Calculated properties

MS-PBEl gives Heusler-type trimanganese silicide (-0.5% biaxial strain in the (001) plane) a net spin moment of 0.75 Bohr magnetons per atom.